[r2SCAN] NaGaSSe (I2₁2₁2₁): enthalpy of formation = -1.1 eV/atom